DFT results

## Ru(EtCp)(dmpd) adsorbed on Ru(0001) precovered with 7.5 O per nm², 1.59 nm² cell, dmpd: 2,4-dimethylpentadienyl
rev-vdW-DF2 results
nearest surface Ru distance from adsorbate C: 2.31 Å
largest Ru-C bond length inside the adsorbate: 2.35 Å
longest intra-adsorbate C-C bond length: 1.53 Å
Ru–H bond length in the adsorbate: 1.99 Å
C–H bond length in the adsorbate: 1.14 Å